We ran r2SCAN on K14(TeSe2)(PO4)4 in P1 and found that its volume is 18.5 Å³ per atom. We ran HSE06 on LiSr3MoO6 in C2/c and found that its theoretical least direct gap is 1.47 eV. When Se3Si in P-1 is calculated with r²SCAN+rVV10, the theoretical least direct gap is 1.55 eV. When Ba10Ni5O17 in Immm is calculated with r2SCAN, the bulk modulus is 94 GPa. We ran r²SCAN+U on EuO4PrTi in P-1 and found that its density is 6.94 g/cm³ and its energy above competing phases is 21 meV/atom. We ran r²SCAN+U on FMnO3Ti in Cc and found that its shear modulus is 81 GPa and its Young's modulus is 210 GPa. We ran r2SCAN on Au2Bi in Fd-3m and found that its net magnetic moment is 0.00 μB per atom. We ran r²SCAN+U+rVV10 on CrF8V in P2 and found that its formation energy is -2.87 eV per atom.